We ran PBEsol ΔSCF on r2SCAN+rVV10 geometries on a C atom (in C12H31MoN4, which has no bond to the surface; bonded to 3 H and N; C-N 1.45 Å) of reacted Mo(NtBu)2(NMe2)2 (turned into C12H31MoN4 (with H from the slab, with no bond to the surface)) on Ru(0001) slab with H adatoms in threefold fcc sites at full monolayer coverage (coverage 0.63 per nm²) (remark: not checked against measurements; other products may be lower; a charge-transfer final state, so the main line may lie higher) and found that its core-level C 1s binding-energy shift (relative to C bonded to 3 H and N in gaseous Mo(NtBu)2(NMe2)2, after adding the adsorbate-free surface's work function) is 0.12 eV.
We ran r²SCAN on an O atom (bonded to 2 Ga and 1 Zn; 2.47 Å from the defect) at interstitial H (charge -1; as a hydroxyl; nearest metals Zn at 2.2 Å, Ga at 2.5 Å, Zn at 2.5 Å, Zn at 2.7 Å and Ga at 3.0 Å) in amorphous gallium-zinc oxide (1:1 Ga:Zn) (remark: such values missed their lab check; a learned potential made the glass; metals trap two of the electrons; the sign means little, as η is near 1) and found that its electric quadrupole coupling constant C_Q of the O-17 nucleus is 4.51 MHz and its η (EFG) is 0.93.
When a gold-for-titanium substitution in antiferrodistortive TiSrO3 (charge -2, spin 1/2, about C1 symmetry, nucleus: Ti with 6 O at 1.84 to 2.07 Å, 3.87 Å from the atom with the most spin) is calculated with HSE (remark: hardly checked against measurements for such a metal; this charge is never the stable one; some of the distortion may be the host's own), the A_iso(⁴⁷Ti) is -5.90 MHz and the ⁴⁷Ti anisotropic hyperfine coupling b (A∥ = a + 2b) is -1.22 MHz.
When oxygen vacancy near the Al2O3/GaN(0001) interface (4.8 Å into the amorphous Al2O3 from interface 1, the Ga face, (0001), of GaN against Al2O3) is calculated with HSE (remark: one site in one model; a lower state of another sort isn't counted; a lower structure may be missing; this method missed its lab check), the trap energy ET − EV for the +2/0 transition, with respect to the GaN valence band is 2.05 eV.